Crystal, Space group, Theory, Remark, Energy of formation [eV/atom]
TiSiP2O, Cc, r2SCAN, doubtful: it includes the strain energy of another functional's geometry, -1.1
Ga3Nb2Hf3, P63/mcm, LDA, -, -0.5